Computed values

SCAN+rVV10 gives monoclinic ordered Cd0.4Hg0.4Zn0.2S0.2Te0.8 (Cm, No. 8) (remark: doubtful: it includes the strain energy of another functional's geometry) a ΔE_mix vs. Cm Cd4ZnSTe4 and Cm Hg4ZnSTe4 of 8.673 meV per atom.